Simulation summary

crystal & space group & system & theory & volume [Å³/atom] \\
\hline
PbSn₂Ta₉ & C2/m & - & SOGGA & 18.2 \\
ordered MgSe₀.₅Te₀.₅ & R-3m & +0.5% uniaxial strain along [1-100] & LAK & 23.9 \\
RuTa₂Zr & P4mm & - & PET-OMAD-S (machine-learned potential) & 17.4 \\
SiSSe & C2/m & - & HSE06+D3 & 28.1 \\
Sc₂Te₂S & R-3m & - & rVV10 & 26.4 \\
SnC₂N₂O₂ & P-1 & - & r2SCAN+rVV10 & 15.0 \\
Au₂Pd₃Mg & P-3m1 & - & r2SCAN+rVV10 & 15.8 \\
SrBa₃Ge₂Se₈ & Pm & - & PET-OMat-S (machine-learned potential) & 31.9 \\